Q: What does r²SCAN on geometries relaxed in each spin give for gaseous Fe(C9H15O2)3 (C9H15O2 has SMILES CCCCC(C(C)=O)=C(C)[O-]) (from the crystal with space group P-1, 2 formula units per primitive cell, hypothetical packing copied from the Co analogue)?
A: The energy of the S = 1/2 state relative to the S = 5/2 state is 21 kJ/mol and the energy of the S = 3/2 state relative to the S = 5/2 state is 63 kJ/mol.